{"compound": "dissociative electron attachment to gas-phase BH₂(NH₂) yielding BH(NH₂)⁻ + H", "method": "PBE0-D3(BJ)//ωB97X-D3(BJ)", "remark": "not checked against measurements", "thermochemical reaction threshold ΔE(0 K) [eV]": 4.61}
{"compound": "gas-phase dissociative electron attachment e⁻ + nPrCOOH → nPr + HOCO⁻", "system": "parent molecule: butyric acid", "method": "PBE0-D3(BJ)//ωB97X-D3(BJ)", "remark": "not checked against measurements", "thermochemical reaction threshold ΔE(0 K) [eV]": 2.63}
{"compound": "gas-phase dissociative ionization e⁻ + GeH2(iBu) → GeH(iBu) + H⁺ + 2 e⁻", "method": "r²SCAN-D4//ωB97X-D3(BJ)", "remark": "not checked against measurements", "thermochemical reaction threshold ΔE(0 K) [eV]": 16.14}
{"compound": "gas-phase dissociative electron attachment e⁻ + Ir(C5Me5)(cod) → Ir(cod) + C5Me5⁻", "system": "cod: 1,5-cyclooctadiene", "method": "r²SCAN-D4//ωB97X-D3(BJ)", "remark": "not checked against measurements", "thermochemical reaction threshold ΔE(0 K) [eV]": 3.63}
{"compound": "dissociation of an isolated Si(SiH₃)F₂ molecule into Si(SiH₃)F and F⁻ upon capture of a free electron", "method": "B2GP-PLYP-D3(BJ)//ωB97X-D3(BJ)", "remark": "not checked against measurements", "thermochemical reaction threshold ΔE(0 K) [eV]": 2.08}
{"compound": "gas-phase dissociative ionization e⁻ + Ru(dmbd)(CO) → Ru(CO) + dmbd⁺ + 2 e⁻", "system": "dmbd: 2,3-dimethylbutadiene", "method": "B2GP-PLYP-D3(BJ)//ωB97X-D3(BJ)", "remark": "not checked against measurements", "thermochemical reaction threshold ΔE(0 K) [eV]": 11.41}
{"compound": "dissociative electron attachment to gas-phase TiCl₃Br yielding TiCl₂Br⁻ + Cl", "method": "ωB97M-V//ωB97X-D3(BJ)", "remark": "not checked against measurements; unsure, as CCSD(T) disagrees", "thermochemical reaction threshold ΔE(0 K) [eV]": 1.33}
{"compound": "the gas-phase dissociative ionization e⁻ + SnMeF3 → SnF3 + CH3⁺ + 2 e⁻", "method": "CCSD(T)//ωB97X-D3(BJ)", "remark": "not checked against measurements", "thermochemical reaction threshold ΔE(0 K) [eV]": 12.94}
{"compound": "the gas-phase dissociative electron attachment e⁻ + GeH2(iBu) → GeH2 + iBu⁻", "method": "PBE0-D3(BJ)//ωB97X-D3(BJ)", "remark": "not checked against measurements", "thermochemical reaction threshold ΔE(0 K) [eV]": 2.18}
{"compound": "dissociation of an isolated WF₃Cl₃ molecule into WF₂Cl₃ and F⁻ upon capture of a free electron", "method": "r²SCAN-D4//ωB97X-D3(BJ)", "remark": "not checked against measurements", "thermochemical reaction threshold ΔE(0 K) [eV]": 1.18}
{"compound": "the gas-phase dissociative electron attachment e⁻ + Ti(MeCp)F3 → Ti(MeCp)F2 + F⁻", "method": "r²SCAN-D4//ωB97X-D3(BJ)", "remark": "not checked against measurements", "thermochemical reaction threshold ΔE(0 K) [eV]": 2.37}
{"compound": "gas-phase ion-pair formation e⁻ + SiH2(NEtMe) → SiH2⁻ + NEtMe⁺ (rearranged) + e⁻", "method": "CCSD(T)//ωB97X-D3(BJ)", "remark": "not checked against measurements", "thermochemical reaction threshold ΔE(0 K) [eV]": 7.10}
{"compound": "gas-phase ion-pair formation e⁻ + WCl5(NCMe) → WCl5⁻ + MeCN⁺ + e⁻", "system": "NCMe: acetonitrile", "method": "r²SCAN-D4//ωB97X-D3(BJ)", "remark": "not checked against measurements", "thermochemical reaction threshold ΔE(0 K) [eV]": 9.41}
{"compound": "gas-phase dissociative ionization e⁻ + Ir(C5Me5)(CO) → Ir(C5Me5) + CO⁺ + 2 e⁻", "method": "PBE0-D3(BJ)//ωB97X-D3(BJ)", "remark": "not checked against measurements; a ground state's spin is unsure", "thermochemical reaction threshold ΔE(0 K) [eV]": 17.09}
{"compound": "gas-phase dissociative ionization e⁻ + GeCl(OMe) → GeCl + OCH3⁺ (rearranged) + 2 e⁻", "method": "r²SCAN-D4//ωB97X-D3(BJ)", "remark": "not checked against measurements", "thermochemical reaction threshold ΔE(0 K) [eV]": 11.21}
{"compound": "gas-phase dissociative ionization e⁻ + c-C4H6F2 → C4H5F2 (SMILES FC1(F)[CH]CC1) + H⁺ + 2 e⁻", "system": "parent molecule: 1,1-difluorocyclobutane", "method": "r²SCAN-D4//ωB97X-D3(BJ)", "thermochemical reaction threshold ΔE(0 K) [eV]": 17.65}
{"compound": "dissociation of an isolated CoOBr molecule into CoBr and O⁻ upon capture of a free electron", "method": "CCSD(T)//ωB97X-D3(BJ)", "remark": "not checked against measurements", "thermochemical reaction threshold ΔE(0 K) [eV]": 3.04}
{"compound": "gas-phase dissociative ionization e⁻ + In(dmae) → In + dmae⁺ (rearranged) + 2 e⁻", "system": "dmae: 2-dimethylaminoethoxo", "method": "PBE0-D3(BJ)//ωB97X-D3(BJ)", "remark": "not checked against measurements", "thermochemical reaction threshold ΔE(0 K) [eV]": 8.64}
{"compound": "gas-phase dissociative electron attachment e⁻ + InMe2(OtBu) → InMe2 + OtBu⁻", "method": "ωB97M-V//ωB97X-D3(BJ)", "remark": "not checked against measurements", "thermochemical reaction threshold ΔE(0 K) [eV]": 1.71}
{"compound": "gas-phase dissociative electron attachment e⁻ + BCl3(NCMe) → BCl3⁻ + MeCN", "system": "NCMe: acetonitrile", "method": "CCSD(T)//ωB97X-D3(BJ)", "remark": "not checked against measurements", "thermochemical reaction threshold ΔE(0 K) [eV]": -0.19}
{"compound": "gas-phase dissociative electron attachment e⁻ + B(CH2tBu)Cl2 → BCl2⁻ + CH2tBu", "method": "ωB97M-V//ωB97X-D3(BJ)", "remark": "not checked against measurements", "thermochemical reaction threshold ΔE(0 K) [eV]": 3.06}
{"compound": "gas-phase ion-pair formation e⁻ + GaMe2(NH2) → GaMe(NH2)⁺ + CH3⁻ + e⁻", "method": "ωB97M-V//ωB97X-D3(BJ)", "remark": "not checked against measurements", "thermochemical reaction threshold ΔE(0 K) [eV]": 9.47}
{"compound": "Cl⁻ + MoClBr₂⁺ ion-pair channel of gas-phase MoCl₂Br₂ under electron impact", "method": "r²SCAN-D4//ωB97X-D3(BJ)", "remark": "not checked against measurements", "thermochemical reaction threshold ΔE(0 K) [eV]": 8.65}
{"compound": "gas-phase dissociative ionization e⁻ + Y(OMe)3 → Y(OMe)2⁺ + OCH3 + 2 e⁻", "method": "r²SCAN-D4//ωB97X-D3(BJ)", "remark": "not checked against measurements", "thermochemical reaction threshold ΔE(0 K) [eV]": 9.90}
{"compound": "O₂CH⁻ + Rh(O₂CH) fragmentation channel in DEA to gaseous Rh(O₂CH)₂", "method": "ωB97M-V//ωB97X-D3(BJ)", "remark": "not checked against measurements", "thermochemical reaction threshold ΔE(0 K) [eV]": 0.45}
{"compound": "the gas-phase dissociative ionization e⁻ + HfCp2H2 → HfCp2H⁺ + H + 2 e⁻", "method": "ωB97M-V//ωB97X-D3(BJ)", "remark": "not checked against measurements", "thermochemical reaction threshold ΔE(0 K) [eV]": 8.81}
{"compound": "O⁻ + TaF₃⁺ ion-pair channel of gas-phase TaOF₃ under electron impact", "method": "CCSD(T)//ωB97X-D3(BJ)", "remark": "not checked against measurements", "thermochemical reaction threshold ΔE(0 K) [eV]": 14.82}
{"compound": "gas-phase ion-pair formation e⁻ + ZnMe(OAc) → Zn(OAc)⁺ + CH3⁻ + e⁻", "method": "ωB97M-V//ωB97X-D3(BJ)", "remark": "not checked against measurements", "thermochemical reaction threshold ΔE(0 K) [eV]": 11.06}
{"compound": "gas-phase dissociative ionization e⁻ + AlH(SMe) → Al(SMe) + H⁺ + 2 e⁻", "method": "B2GP-PLYP-D3(BJ)//ωB97X-D3(BJ)", "remark": "not checked against measurements", "thermochemical reaction threshold ΔE(0 K) [eV]": 15.35}
{"compound": "SiHBrI + Cl⁺ + 2e⁻ channel in the electron ionization of gas-phase SiHClBrI", "method": "r²SCAN-D4//ωB97X-D3(BJ)", "remark": "not checked against measurements", "thermochemical reaction threshold ΔE(0 K) [eV]": 17.44}
{"compound": "gas-phase ion-pair formation e⁻ + InCl2(dmae) → InCl2⁻ + dmae⁺ (rearranged) + e⁻", "system": "dmae: 2-dimethylaminoethoxo", "method": "r²SCAN-D4//ωB97X-D3(BJ)", "remark": "not checked against measurements", "thermochemical reaction threshold ΔE(0 K) [eV]": 5.61}
{"compound": "the gas-phase dissociative ionization e⁻ + PI3 → PI2⁺ + I + 2 e⁻", "method": "CCSD(T)//ωB97X-D3(BJ)", "remark": "not checked against measurements", "thermochemical reaction threshold ΔE(0 K) [eV]": 9.85}